Simulation summary

Formula; Space group; Theory; Electron band mass [m₀]
ScInN2; R3m; r2SCAN; 0.22
CsLuRuH6; F-43m; PBEsol; 1.25
Cu2CdSiS4; Pc; r²SCAN+rVV10; 0.21
In2GaAlSb4; I-42m; r2SCAN; 0.04
Zn4SbPN6; Cm; r2SCAN; 0.22
HfTi2SiC4; P3m1; GLLB-SC; 0.75
Al6P5Sb; P3m1; MS-B86bl; 0.36
Ag2ZnCl4; I-42m; HSE06; 0.40